{"compound": "a shorted capacitor of wurtzite ZnO (0001) between RuAl(110) electrodes", "system": "8 cation planes thick, CsCl-type RuAl strained to fit the film, abrupt single-domain model, at the interface that the polarization points toward", "method": "r2SCAN+rVV10", "remark": "not checked against measurements; the electrode is strained by up to 6.2%; an electrode reconstructed", "interfacial Zn–Al contact density (Zn in the film, Al in the electrode) [per nm²]": 11.1, "minimum distance between Zn in the film and Al in the electrode [Å]": 2.63, "⟨d⟩ of Zn(film)–Al(electrode) contacts [Å]": 2.74, "interfacial Zn–Ru contact density (Zn in the film, Ru in the electrode) [per nm²]": 17.7, "minimum distance between Zn in the film and Ru in the electrode [Å]": 2.70, "⟨d⟩ of Zn(film)–Ru(electrode) contacts [Å]": 2.82}